Calculated properties

According to r²SCAN, Mo$_{4}$Ta$_{2}$TiW$_{2}$ (No. 12) has a shear modulus of elasticity of 102 GPa, a Young's modulus of 270 GPa, a Poisson coefficient of 0.32, a calculated density of 13.3 g/cm3, a hydrostatic bulk modulus of 244 GPa and a universal anisotropy index (5G_V/G$_{R}$ + K$_{V}$/K$_{R}$ − 6) of 0.31.
According to r²SCAN, AuCuSc (No. 107) has a shear modulus of elasticity of 48.5 GPa, a Young's modulus of 129 GPa, a Poisson coefficient of 0.33, a calculated density of 10.2 g/cm3, a hydrostatic bulk modulus of 122 GPa and a universal anisotropy index (5G_V/G$_{R}$ + K$_{V}$/K$_{R}$ − 6) of 1.3.
At the r²SCAN level, LaRhZn11 (C2/m) shows a shear modulus of elasticity of 46.5 GPa, a Young's modulus of 120 GPa, a Poisson coefficient of 0.29, a calculated density of 7.80 g/cm3, a hydrostatic bulk modulus of 95.3 GPa and a universal anisotropy index (5G_V/G$_{R}$ + K$_{V}$/K$_{R}$ − 6) of 0.51.
At the r2SCAN+rVV10 level, GeMnTe$_{4}$Tl$_{2}$ (No. 121) shows a shear modulus of elasticity of 14.2 GPa, a Young's modulus of 36.4 GPa, a Poisson coefficient of 0.28, a calculated density of 7.01 g/cm3, a hydrostatic bulk modulus of 27.3 GPa and a universal anisotropy index (5G_V/G$_{R}$ + K$_{V}$/K$_{R}$ − 6) of 0.20.
According to r²SCAN, Li$_{5}$N$_{3}$Ni$_{3}$ (No. 189) has a shear modulus of elasticity of 50.8 GPa, a Young's modulus of 127 GPa, a Poisson coefficient of 0.25, a calculated density of 3.36 g/cm3, a hydrostatic bulk modulus of 57.3 GPa and a universal anisotropy index (5G_V/G$_{R}$ + K$_{V}$/K$_{R}$ − 6) of 5.1.
At the r2SCAN+U level, MgNiO$_{4}$Si olivine shows a shear modulus of elasticity of 84.8 GPa, a Young's modulus of 214 GPa, a Poisson coefficient of 0.26, a calculated density of 4.07 g/cm3, a hydrostatic bulk modulus of 147 GPa and a universal anisotropy index (5G_V/G$_{R}$ + K$_{V}$/K$_{R}$ − 6) of 0.17.
At the r²SCAN level, K$_{4}$LiNp$_{3}$O$_{12}$ (No. 229) shows a shear modulus of elasticity of 44.3 GPa, a Young's modulus of 112 GPa, a Poisson coefficient of 0.27, a calculated density of 5.77 g/cm3, a hydrostatic bulk modulus of 80.2 GPa and a universal anisotropy index (5G_V/G$_{R}$ + K$_{V}$/K$_{R}$ − 6) of 0.33.
According to r²SCAN, Cs2KScF6 (Fm-3m) has a shear modulus of elasticity of 19.0 GPa, a Young's modulus of 48.9 GPa, a Poisson coefficient of 0.29, a calculated density of 3.99 g/cm3, a hydrostatic bulk modulus of 38.0 GPa and a universal anisotropy index (5G_V/G$_{R}$ + K$_{V}$/K$_{R}$ − 6) of 0.65.
At the r²SCAN level, CuNb$_{6}$Pt (No. 200) shows a shear modulus of elasticity of 82.9 GPa, a Young's modulus of 218 GPa, a Poisson coefficient of 0.32, a calculated density of 9.98 g/cm3, a hydrostatic bulk modulus of 197 GPa and a universal anisotropy index (5G_V/G$_{R}$ + K$_{V}$/K$_{R}$ − 6) of 0.73.
At the r²SCAN level, CdCu$_{2}$S$_{2}$Se$_{2}$Sn (No. 5) shows a shear modulus of elasticity of 23.7 GPa, a Young's modulus of 63.5 GPa, a Poisson coefficient of 0.34, a calculated density of 5.28 g/cm3, a hydrostatic bulk modulus of 65.8 GPa and a universal anisotropy index (5G_V/G$_{R}$ + K$_{V}$/K$_{R}$ − 6) of 0.95.
According to r²SCAN, Ba$_{2}$CuGa$_{6}$Rh (No. 166) has a shear modulus of elasticity of 33.0 GPa, a Young's modulus of 85.2 GPa, a Poisson coefficient of 0.29, a calculated density of 6.49 g/cm3, a hydrostatic bulk modulus of 67.4 GPa and a universal anisotropy index (5G_V/G$_{R}$ + K$_{V}$/K$_{R}$ − 6) of 1.1.
According to r²SCAN, Fe2Rh3 (I4/mmm) has a shear modulus of elasticity of 100 GPa, a Young's modulus of 261 GPa, a Poisson coefficient of 0.30, a calculated density of 10.2 g/cm3, a hydrostatic bulk modulus of 219 GPa and a universal anisotropy index (5G_V/G$_{R}$ + K$_{V}$/K$_{R}$ − 6) of 0.30.
According to r2SCAN+rVV10, La$_{3}$Sb$_{5}$Zr (No. 193) has a shear modulus of elasticity of 37.2 GPa, a Young's modulus of 94.0 GPa, a Poisson coefficient of 0.26, a calculated density of 7.24 g/cm3, a hydrostatic bulk modulus of 66.4 GPa and a universal anisotropy index (5G_V/G$_{R}$ + K$_{V}$/K$_{R}$ − 6) of 0.03.
According to r2SCAN+U, InO$_{6}$V$_{2}$ (No. 2) has a shear modulus of elasticity of 68.0 GPa, a Young's modulus of 176 GPa, a Poisson coefficient of 0.29, a calculated density of 5.04 g/cm3, a hydrostatic bulk modulus of 137 GPa and a universal anisotropy index (5G_V/G$_{R}$ + K$_{V}$/K$_{R}$ − 6) of 0.47.
According to r²SCAN, AlSn$_{3}$Sr$_{4}$ (No. 25) has a shear modulus of elasticity of 25.1 GPa, a Young's modulus of 61.0 GPa, a Poisson coefficient of 0.21, a calculated density of 4.41 g/cm3, a hydrostatic bulk modulus of 35.5 GPa and a universal anisotropy index (5G_V/G$_{R}$ + K$_{V}$/K$_{R}$ − 6) of 0.19.
According to r²SCAN, Al$_{4}$CoLaSi$_{2}$ (No. 123) has a shear modulus of elasticity of 69.9 GPa, a Young's modulus of 172 GPa, a Poisson coefficient of 0.23, a calculated density of 4.33 g/cm3, a hydrostatic bulk modulus of 105 GPa and a universal anisotropy index (5G_V/G$_{R}$ + K$_{V}$/K$_{R}$ − 6) of 0.04.
According to r²SCAN, N$_{4}$Sr$_{3}$U (No. 13) has a shear modulus of elasticity of 58.1 GPa, a Young's modulus of 147 GPa, a Poisson coefficient of 0.27, a calculated density of 6.71 g/cm3, a hydrostatic bulk modulus of 105 GPa and a universal anisotropy index (5G_V/G$_{R}$ + K$_{V}$/K$_{R}$ − 6) of 0.52.
Experiment gives As2Ru (Pnnm) a density of 8.364 g/cm³ (loellingite, 298 K). According to r²SCAN, löllingite-type As$_{2}$Ru has a shear modulus of elasticity of 119 GPa, a Young's modulus of 288 GPa, a Poisson coefficient of 0.21, a calculated density of 8.24 g/cm3, a hydrostatic bulk modulus of 161 GPa and a universal anisotropy index (5G_V/G$_{R}$ + K$_{V}$/K$_{R}$ − 6) of 0.47.
According to r²SCAN, MnPt6Au (P4/mmm) has a shear modulus of elasticity of 69.6 GPa, a Young's modulus of 190 GPa, a Poisson coefficient of 0.36, a calculated density of 19.2 g/cm3, a hydrostatic bulk modulus of 231 GPa and a universal anisotropy index (5G_V/G$_{R}$ + K$_{V}$/K$_{R}$ − 6) of 0.48.
According to r²SCAN, Al$_{2}$Ir$_{3}$La$_{5}$ (No. 199) has a shear modulus of elasticity of 22.4 GPa, a Young's modulus of 61.2 GPa, a Poisson coefficient of 0.36, a calculated density of 8.74 g/cm3, a hydrostatic bulk modulus of 74.3 GPa and a universal anisotropy index (5G_V/G$_{R}$ + K$_{V}$/K$_{R}$ − 6) of 0.33.
At the r2SCAN+U level, TiV3O8 (Cc) shows a shear modulus of elasticity of 61.5 GPa, a Young's modulus of 165 GPa, a Poisson coefficient of 0.34, a calculated density of 3.92 g/cm3, a hydrostatic bulk modulus of 168 GPa and a universal anisotropy index (5G_V/G$_{R}$ + K$_{V}$/K$_{R}$ − 6) of 0.19.
According to r²SCAN, CaMg$_{2}$NSb (No. 123) has a shear modulus of elasticity of 61.7 GPa, a Young's modulus of 146 GPa, a Poisson coefficient of 0.18, a calculated density of 4.02 g/cm3, a hydrostatic bulk modulus of 75.3 GPa and a universal anisotropy index (5G_V/G$_{R}$ + K$_{V}$/K$_{R}$ − 6) of 0.44.
Experimentally, BiMnO3 (perovskite) has a density of 8.43 g/cm³ (from unit-cell volume). At the r2SCAN+U level, BiMnO3 (Pnma) shows a shear modulus of elasticity of 60.8 GPa, a Young's modulus of 161 GPa, a Poisson coefficient of 0.32, a calculated density of 8.55 g/cm3, a hydrostatic bulk modulus of 148 GPa and a universal anisotropy index (5G_V/G$_{R}$ + K$_{V}$/K$_{R}$ − 6) of 0.42.
At the r²SCAN level, Co$_{9}$Nb$_{2}$Ta (No. 166) shows a shear modulus of elasticity of 68.3 GPa, a Young's modulus of 187 GPa, a Poisson coefficient of 0.37, a calculated density of 10.5 g/cm3, a hydrostatic bulk modulus of 243 GPa and a universal anisotropy index (5G_V/G$_{R}$ + K$_{V}$/K$_{R}$ − 6) of 4.2.